DFT results

4H-carborundum, complex of vanadium replacing silicon and fluorine replacing carbon, 4H polytype, charge +2, spin 1, on the hexagonal site of C and the quasi-cubic site of Si, about C1 symmetry, nucleus: V with 3 C at 1.99 to 2.03 Å and 1 F at 2.06 Å, part of the defect and with the most spin; HSE (remark: transition-metal guests' couplings missed their lab check; the orbital term is left out, and may be large); smallest-magnitude principal value of the ⁵¹V hyperfine tensor: -52.8 MHz; second-strongest principal component of the vanadium-51 hyperfine coupling: -80.8 MHz; principal ⁵¹V hyperfine coupling constant of largest magnitude: -108 MHz; core-polarization contribution to the isotropic ⁵¹V hyperfine coupling constant: -235 MHz
zinc-blende Si0.5Ge0.5, vanadium interstitial, an ordered alloy, charge +1, spin 2, about Td symmetry, nucleus: V with 4 Si at 2.51 Å and 6 Ge at 2.80 to 2.82 Å, part of the defect and with the most spin; HSE (remark: transition-metal guests' couplings missed their lab check; the ground state is unsure; a mean over unlike nuclei or directions; the orbital term is left out, and may be large); smallest-magnitude principal value of the ⁵¹V hyperfine tensor: -62.8 MHz; second-strongest principal component of the vanadium-51 hyperfine coupling: -62.8 MHz; principal ⁵¹V hyperfine coupling constant of largest magnitude: -62.8 MHz; core-polarization contribution to the isotropic ⁵¹V hyperfine coupling constant: -174 MHz